Computed values

| Formula | Case | Theory | Remark | Segregation energy from substitutional solution in the RuAl bulk (negative when the solute is bound) [eV] |
|---|---|---|---|---|
| Mn occupying an Al site at the coincidence-site-lattice Σ9 (221)[1-10] symmetric tilt boundary in CsCl-type RuAl | substituting for Al 2.6 Å from the boundary plane, one solute atom per 0.80 nm² | r²SCAN | not checked against measurements | 0.08 |
| Ni substituting for Ru at the RuAl(110)/Ti-terminated TiN(111) coincidence interface | substituting on the most compressed Ru site, one solute atom per 1.64 nm², matched at 13:21 surface cells, rotated by 11.3°, TiN strained by 1.7% and -1.2% | r²SCAN | not checked against measurements; an idealized interface, with no sites tried inside the TiN | -0.02 |
| Ni substituting for Ru at the coincidence interface of RuAl(110) with Si-terminated 3C-SiC(111) | substituting for Ru 3.4 Å from the interface plane, one solute atom per 1.64 nm², matched at 13:20 surface cells, rotated by 16.1°, SiC strained by 0.8% and -1.3% | r²SCAN | not checked against measurements; an idealized interface, with no sites tried inside the SiC | -0.02 |
| Si_Ru substitutional defect at the coincidence interface between RuAl(110) and O-terminated SiO2(0001) (α-quartz) | substituting on the most compressed Ru site, one solute atom per 1.26 nm², matched at 10:6 surface cells, rotated by 0°, SiO2 strained by 1.1% and -1% | r²SCAN | not checked against measurements; an idealized interface, with no sites tried inside the SiO2; the partner has distorted; may not be fully relaxed; the host has moments that may be an artifact; the interface was relaxed in a higher electronic state | -0.78 |